Simulation summary

Ag4Au(110) (I4/m, tetragonal), film 9.1 angstroms in thickness / r²SCAN / E_surf: 1.1 J m⁻²
Rh3BSn(100) (P4/mbm, tetragonal), film 11.4 angstroms in thickness / PBEsol / work function φ: 4.4 eV
Fe4TaHf (F-43m, cubic), Zn on the Fe site, site fraction 1/16 / r²SCAN+rVV10 (remark: doubtful) / total magnetic moment per cell: 25.96 μ_B
alpha-IrLi2O3 (C2/m, monoclinic) / PBEsol / ΔE_f: -1.5 eV atom⁻¹